clean MgO(100) slab, surface Mg atom (bonded to 5 O, and to O of the adsorbate; 0.1 Å above the adsorbate-free surface's top heavy atom; one of 2 alike) beside intact adsorbed CO2, surface coverage 0.71 nm⁻² by r2SCAN ΔSCF on r2SCAN+rVV10 geometries (remark: its calibration, in a metal, may not carry over) → Mg 2p3/2 core-level binding energy (CLBE, from the surface's pre-adsorption vacuum level, aligned to one measured peak) 53.95 eV